Computed values

According to WC, Sr2MgWO6 [P4/mbm, #127] (remark: doubtful: it includes the strain energy of another functional's geometry) has a ΔE relative to the I4/m configuration of 182.2 meV atom⁻¹.

At the DFT-PBE level, BaSrCu2O4 [Amm2] (-1.6% uniaxial strain along [100]) shows an average volume per atom of 15.9 Å³ per atom.